Calculated properties

SCAN run on BaSrHfPbO₆ in F4̄3m, cubic, using the BaSrHfTiO₆ cell parameters finished: CBM effective mass = 0.39 m0
LDA run on platinum ditelluride (PtTe₂), 2D sheet (remark: doubtful) finished: CBM effective mass = 0.36 m0